compound  functional  shortest distance to an S atom at the transition state of the lowest-barrier hop [Å]  height h at the TS of the most favorable hop, above the top atom of the clean surface [Å]  Bader charge at the transition state for the most favourable hop [e]  absolute Hirshfeld spin moment of the adatom at the saddle point of the easiest hop [μ_B]
isolated Zn atom adsorbed on the basal plane of single-layer 1T-HfS<sub>2</sub>  r2SCAN+rVV10  3.54  2.91  0.05  0.00